DD-r2SCANH with spin-orbit coupling predicts that SnLi2Br6 in R-3 has a lowest direct band-to-band transition energy minus band gap in DD-r2SCANH of 0.00 eV.
DD-r2SCANH with spin-orbit coupling predicts that CdLa2S2I4 in R-3m has a lowest direct band-to-band transition energy minus band gap in DD-r2SCANH of 0.00 eV.
DD-r2SCANH with spin-orbit coupling predicts that AlGeSe in R-3m has a lowest direct band-to-band transition energy minus band gap in DD-r2SCANH of 0.14 eV.
DD-r2SCANH predicts that NaScSi2O6 in Pbcn has a lowest direct band-to-band transition energy minus band gap in DD-r2SCANH of 0.15 eV.
DD-r2SCANH predicts that NaH2BS3O12 in P1 has a lowest direct band-to-band transition energy minus band gap in DD-r2SCANH of 0.15 eV.
DD-r2SCANH with spin-orbit coupling gives ZnTl2Br4 in Ibam a lowest direct band-to-band transition energy minus band gap in DD-r2SCANH of 0.05 eV.
DD-r2SCANH with spin-orbit coupling gives Sn2IF3 in Cmcm a lowest direct band-to-band transition energy minus band gap in DD-r2SCANH of 0.20 eV.
DD-r2SCANH with spin-orbit coupling predicts that CaThF6 in P-6 has a lowest direct band-to-band transition energy minus band gap in DD-r2SCANH of 0.17 eV.
DD-r2SCANH predicts that H6O2LiAl3F12 in R-3m has a lowest direct band-to-band transition energy minus band gap in DD-r2SCANH of 0.15 eV.
DD-r2SCANH with spin-orbit coupling predicts that Au3RbSe2 in P-3m1 has a lowest direct band-to-band transition energy minus band gap in DD-r2SCANH of 0.47 eV.
DD-r2SCANH gives β-FeSi2 a lowest direct band-to-band transition energy minus band gap in DD-r2SCANH of 0.07 eV.
DD-r2SCANH with spin-orbit coupling gives Li2LuScO4 in P2/c a lowest direct band-to-band transition energy minus band gap in DD-r2SCANH of 0.00 eV.
DD-r2SCANH with spin-orbit coupling gives HfLiRbF6 in F-43m a lowest direct band-to-band transition energy minus band gap in DD-r2SCANH of 0.00 eV.
DD-r2SCANH with spin-orbit coupling predicts that ZrSe2S in Pnma has a lowest direct band-to-band transition energy minus band gap in DD-r2SCANH of 0.18 eV.
DD-r2SCANH with spin-orbit coupling predicts that RbSrCaCl5 in Ima2 has a lowest direct band-to-band transition energy minus band gap in DD-r2SCANH of 0.02 eV.
DD-r2SCANH with spin-orbit coupling gives ordered K0.5Na0.5ScTe2 in R-3m a lowest direct band-to-band transition energy minus band gap in DD-r2SCANH of 0.61 eV.